Computed values

With PBEsol, we obtain for the (100) surface plane of monoclinic NbAs2 (space group C2/m, no. 12) (12.2 Å thin film) a surface energy of 1.67 J/m².
With PET-OMAD-S (machine-learned potential), we obtain for the (010) surface plane of monoclinic ordered In0.75Ga0.25As (space group Cm, no. 8) (8.5 Å thin film) a surface energy of 0.52 J/m².
Calculations on the (110) surface plane of tetragonal LiAg2Cd (space group P4/mmm, no. 123) (6.8 Å thin film) with PBE+D3(BJ) (remark: doubtful: it includes the strain energy of another functional's geometry) yield a surface energy of 1.14 J/m².
With PBEsol, we obtain for the (100) surface of Co2Pt3Ni (space group C2/m) (13.1 Å film) a surface energy of 2.08 J/m².